wurtzite indium(III) nitride, temperature: 300, mass of: N, mass: 1.0 by Boltzmann equation in PET-MAD, on a structure that the potential relaxed and DFT didn't, with N's mass set to 1 -> phonon ⟨Γ/ω⟩ at 300 K (MLIP, BTE, modified mass for one element) 0.24 %, wave-like tunneling fraction of κL at 300 K from the Boltzmann transport equation with a machine learning potential and one element's atomic mass altered 0.06 %, Γ_4ph/Γ_total of heat-carrying modes (300 K, MLIP-based BTE, modified mass for one element) 4.2 %, Λ50 at 300 K (phonon BTE, MLIP, mass of one element changed) 429.9 nm